Calculated properties

At the DFT (r2SCAN+U) level, LiNi3O4 (C2/m) (start: r²SCAN+U) shows a band gap of the r2SCAN+U starting point for G0W0 of 0.21 eV.